Simulation summary

We ran DFT (LDA) on a 2D slab of Zr2WSnSe8 and found that its work function Φ is 5.4 eV.